DFT results

gahnite (zinc aluminate); r²SCANh; ε_∞ 3.12
strontium azide (Fddd); HSE06+D3; ε_∞ 2.81
BeAlSiO₄(OH) (P2₁/c); r²SCANh; ε_∞ 2.69
indium(I) bromide (Cmcm), after r2SCAN+rVV10 structural relaxation; r²SCAN+rVV10 with independent particles and G0W0's gap; ε_∞ 6.66; vs lab value: electronic permittivity 6.5
orthorhombic Sb2Se3 (Pnma); revPBE (remark: it relaxed far from the starting structure); ε_∞ 8.83; vs lab value: electronic permittivity 13.7 (Sb2S3 type, single crystal, in the basal plane, 300 K, infrared reflectivity)
wurtzite CdSe (P63mc); DFT-PBE; ε_∞ 7.76; vs lab value: electronic permittivity 6.35 (wurtzite)
potassium metavanadate (Pbcm); DFT-PBEsol; ε_∞ 3.34
rock-salt magnesium sulfide, with r2SCAN cell and atomic positions; r²SCAN with independent particles and r²SCAN's gap; ε_∞ 5.15; vs lab value: electronic permittivity 5.1 (rock salt)